First-principles data

We ran DFT-r2SCAN on amorphous Ca0.8B0.2O1.1 on GaN (remark: a learned potential made the glass) and found that its mass density of the insulator is 2.737 g/cm3 and its optical permittivity of the dielectric is 2.971. When a-Hf₀.₉Si₀.₁O₂ on a Si₃Ge substrate is calculated with DFT-r2SCAN (remark: a learned potential made the glass; this method failed its lab check), the mass density of the insulator is 8.129 g/cm3 and the optical permittivity of the dielectric is 3.819. When a-Si₀.₈Nb₀.₂O₁.₈N₀.₂ on a gallium nitride substrate is calculated with DFT-r2SCAN (remark: a learned potential made the glass), the mass density of the insulator is 2.667 g/cm3 and the optical permittivity of the dielectric is 2.670. We ran DFT-r2SCAN on amorphous Be0.9Ba0.1O1 on 4H-SiC (remark: a learned potential made the glass) and found that its mass density of the insulator is 3.040 g/cm3 and its optical permittivity of the dielectric is 2.736.